GGA-PBE predicts that a neutral Al-on-S antisite (next to 3 Al and 1 Li) in LiAlS2 (space group P3m1) (36-atom cell) has a net spin moment of the cell of 1 μB and a largest spin moment on one atom of 0.128 μB.
LDA+U predicts that a N-for-O substitution (next to 2 Zr) in orthorhombic ordered Zr0.5Ti0.5O2 (space group Pmc21) (substituted fraction x = 1/16) (remark: doubtful) has a net spin moment of the cell of 1 μB and a largest spin moment on one atom of 0.842 μB.
r²SCAN predicts that a Ti-for-Sb substitution (6-fold site) in a sheet of Bi2Sb2S3Te3 (substituted fraction x = 1/4) (remark: doubtful) has a net spin moment of the cell of 1 μB.
PBE+D3 predicts that an As-for-Se substitution in orthorhombic SiSeS (space group Pban) (substituted fraction x = 1/16) has a net spin moment of the cell of 1 μB and a largest spin moment on one atom of 0.310 μB.
LDA predicts that an O-for-F substitution in tetragonal InHF2 (space group P4/mmm) (O doping level: 12.5%) has a net spin moment of the cell of 0.969 μB and a largest spin moment on one atom of 0.908 μB.
GGA-PBE predicts that an As-for-S substitution in tetragonal MgIn2S4 (space group I41/amd) (substituted fraction x = 1/16) (remark: doubtful) has a net spin moment of the cell of 0.330 μB and a largest spin moment on one atom of 0.181 μB.
LAK gives a neutral missing Mg atom in cubic ordered Mg0.75Zn0.25O (space group Pm-3m) (32-atom supercell) (remark: doubtful: the moment doesn't fit the electron count, so bands are partly filled on this k-mesh) a net spin moment of the cell of 0.890 μB and a largest spin moment on one atom of 0.058 μB.
LDA gives As substituting for S (site 4 of 4) in ZrSnS4 (space group P3m1) (1 in 16) (remark: doubtful: the moment doesn't fit the electron count, so bands are partly filled on this k-mesh) a net spin moment of the cell of 0.779 μB and a largest spin moment on one atom of 0.149 μB.
GGA-PBE predicts that a Se-for-F substitution in rutile-type NiF2 (1-in-16 doping, with -0.8% equibiaxial strain parallel to (001)) has a net spin moment of the cell of 1 μB and a largest spin moment on one atom of 1.650 μB.
r²SCAN predicts that a Ti-for-Al substitution in rhombohedral ordered Ga0.5Al0.5Sb (space group R3m) (substituted fraction x = 1/7) has a net spin moment of the cell of 1 μB and a largest spin moment on one atom of 0.879 μB.
GGA-PBE gives a neutral N vacancy (site 7 of 8) in Al3B5N8 (space group Cm) (32-atom cell) (remark: doubtful) a net spin moment of the cell of 0.249 μB and a largest spin moment on one atom of 0.021 μB.
GGA-PBEsol gives a Bi-for-Cd substitution in monoclinic Mg2Cd2SeTe3 (space group C2) (substituted fraction x = 1/8) (remark: doubtful) a net spin moment of the cell of 0.224 μB and a largest spin moment on one atom of 0.054 μB.
GGA-PBE predicts that a neutral O interstitial in palladinite (PdO) (32-atom supercell) (remark: doubtful: the moment doesn't fit the electron count, so bands are partly filled on this k-mesh) has a net spin moment of the cell of 0.626 μB and a largest spin moment on one atom of 0.103 μB.
PBEsol+D3(BJ) predicts that a P-for-C substitution (site 6 of 6) in trigonal GeSi5C6 (space group P3m1) (substituted fraction x = 1/24) (remark: doubtful) has a net spin moment of the cell of 0.189 μB and a largest spin moment on one atom of 0.009 μB.
GGA-PBEsol gives F substituting for O (site 2 of 3) in Ta2O5 (space group Cmmm) (20% F) (remark: doubtful: the moment doesn't fit the electron count, so bands are partly filled on this k-mesh) a net spin moment of the cell of 0.872 μB and a largest spin moment on one atom of 0.492 μB.
r²SCAN gives a neutral missing Si atom in hafnon (HfSiO4) (36-atom supercell) a net spin moment of the cell of 4 μB and a largest spin moment on one atom of 0.828 μB.
GGA-PBE predicts that a neutral missing W atom in 2H-WS2 (24-atom simulation cell, +2.4% equibiaxial strain parallel to (0001)) (remark: doubtful) has a net spin moment of the cell of 0.000 μB.
WC predicts that an Y-for-Ba substitution in cubic BaCl2 (substituted fraction x = 1/8) has a net spin moment of the cell of 1 μB and a largest spin moment on one atom of 0.785 μB.
GGA-PBEsol predicts that a neutral missing N atom (site 1 of 8) in monoclinic ScGa4Al3N8 (space group Pm) (32-atom supercell) has a net spin moment of the cell of 0.948 μB and a largest spin moment on one atom of 0.123 μB.
LDA gives a Hf-for-Bi substitution in rhombohedral LiBiF6 (space group R-3) (substituted fraction x = 1/4) a net spin moment of the cell of 1 μB and a largest spin moment on one atom of 0.106 μB.
revPBE+D3(BJ) predicts that a Te-for-Br substitution in trigonal BiBr3 (space group P-31m) (Te doping level: 16.7%) has a net spin moment of the cell of 1 μB and a largest spin moment on one atom of 0.486 μB.
GGA-PBEsol predicts that a P-for-S substitution (next to 1 Zn) in cubic Y4MgZnS8 (space group F-43m) (P doping level: 6.25%) has a net spin moment of the cell of 0.998 μB and a largest spin moment on one atom of 0.281 μB.
r²SCAN gives neutral antisite Mg on the Ge sublattice in rhombohedral Mg2GeSiO6 (space group R3) (40-atom supercell) a net spin moment of the cell of 2 μB and a largest spin moment on one atom of 0.163 μB.
GGA-PBEsol gives a neutral missing Si atom (next to 1 Si and 3 Sn) in trigonal ordered Sn0.25Si0.75 (space group P3m1) (36-atom supercell) (remark: doubtful) a net spin moment of the cell of 0.236 μB and a largest spin moment on one atom of 0.022 μB.